DFT results

| Crystal | Case | Theory | Remark | Work function with the adsorbate [eV] |
|---|---|---|---|---|
| bare Mo(110) | intact adsorbed HCOOH, coverage 0.89 per nm² | r2SCAN on r2SCAN+rVV10 geometries | - | 4.22 |
| bare Ru(0001) | intact adsorbed N2, coverage 0.99 per nm² | r2SCAN on r2SCAN+rVV10 geometries | - | 5.09 |
| (111) face of TiN with NH filling all positions of the missing next nitrogen layer | adsorbed product of the step N-H* + TiCl4 → N-TiCl3* + HCl, θ = 1.08 nm⁻² | r2SCAN on r2SCAN+rVV10 geometries | an idealized termination; the product may have lower forms | 5.38 |
| bare Ir(111) slab | intact adsorbed HfCl4, θ = 0.98 nm⁻² | r2SCAN on r2SCAN+rVV10 geometries | - | 5.58 |